DFT results

## GaF3 + SiCl3 → GaF2 + SiCl3F (abstraction, gas phase)
ωB97X-D3(BJ) results
Ga-F distance (reacting bond in the first reactant): 1.73 Å
Ga-F Mayer bond order (reacting bond in the first reactant): 1.06
Hirshfeld charge on the Ga in the first reactant: 0.83 e